Simulation summary

At the r2SCAN+rVV10 level, the reaction O-[C5H13O2Si]* + MoCl5 → O-MoCl4* + [C5H13O2Si]Cl at a full inhibitor layer of trimethoxy(propyl)silane (bound by Si(nPr)(OMe)3 + H* → SiC5H13O2* + CH4O; 2.8 per nm²) on a-SiO2 slab with 4.1 surface OH per nm² (1.45 nm² supercell) (remark: not checked against measurements; an unconfirmed saddle; one patch of a glass that a learned potential made; the slab has a lower form) shows a transition-state energy relative to the separated reactants of 1.76 eV and a reaction barrier from the adsorbed state of 2.30 eV.